Computed values

Task: estimate the r2SCAN result for an O atom (bonded to 1 In, 1 Ga and 1 Zn; 3.12 Å from the defect) at an O vacancy (charge 0; the missing O was bonded to 1 In and 2 Ga; nearest metals Ga at 1.6 Å, In at 1.7 Å, Ga at 2.8 Å, Ga at 3.2 Å and Ga at 3.6 Å) in amorphous 2:3:1 indium-gallium-zinc oxide (remark: not checked against measurements; a learned potential made the glass; includes a lasting rearrangement of the glass; with the core hole its sign may differ).
Answer: initial-state O 1s binding-energy shift (relative to its element's mean in the defect-free film) -0.38 eV and initial-state O 1s binding-energy shift (relative to the same atom without the defect) -0.20 eV

Q: What does r2SCAN give for an O atom (bonded to 1 In, 1 Ga and 2 Zn; 3.09 Å from the defect) at interstitial H (charge -1; as a hydroxyl; nearest metals Zn at 2.5 Å, Zn at 2.6 Å, In at 2.8 Å, Ga at 3.0 Å and In at 3.2 Å) in amorphous In-Ga-Zn oxide (In:Ga:Zn = 2:1:3) (remark: not checked against measurements; a learned potential made the glass; it may ionize in a larger cell; metals trap two of the electrons, and in HSE06 such forms are almost never as stable as charge +1; includes a lasting rearrangement of the glass; without the cell's charged background, about 0.2 eV higher per unit of positive charge; with the core hole its sign may differ)?
A: The initial-state O 1s binding-energy shift (relative to its element's mean in the defect-free film) is 0.15 eV and the initial-state O 1s binding-energy shift (relative to the same atom without the defect) is 0.34 eV.

Q: What does r2SCAN give for an O atom (bonded to 4 Zn; 2.98 Å from the defect) at an O vacancy with one H 2.4 Å away (charge -1; as H on metal; the missing O was bonded to 1 Ga and 3 Zn; the metals nearest to the vacant site are Zn at 1.6 Å, Ga at 1.8 Å, Zn at 2.0 Å, Zn at 2.5 Å and Zn at 3.5 Å) in amorphous ternary oxide containing gallium and zinc in a mole ratio of 1 to 2 (remark: not checked against measurements; a learned potential made the glass; metals trap two of the electrons, and in HSE06 such forms are almost never as stable as charge +1; without the cell's charged background, about 0.2 eV higher per unit of positive charge; with the core hole its sign may differ)?
A: The initial-state O 1s binding-energy shift (relative to its element's mean in the defect-free film) is -0.15 eV and the initial-state O 1s binding-energy shift (relative to the same atom without the defect) is -0.09 eV.

Task: estimate the r2SCAN result for an O atom (bonded to 1 In, 1 Ga and 1 Zn; 3.89 Å from the defect) at an O vacancy (charge +2; the missing O was bonded to 1 In, 1 Ga and 1 Zn; nearest metals In at 2.2 Å, Ga at 2.3 Å, Zn at 2.4 Å, Zn at 3.2 Å and Zn at 3.3 Å) in amorphous 1:1:2 indium-gallium-zinc oxide (remark: not checked against measurements; a learned potential made the glass; without the cell's charged background, about 0.2 eV higher per unit of positive charge; with the core hole its sign may differ).
Answer: initial-state O 1s binding-energy shift (relative to its element's mean in the defect-free film) -0.26 eV and initial-state O 1s binding-energy shift (relative to the same atom without the defect) -0.01 eV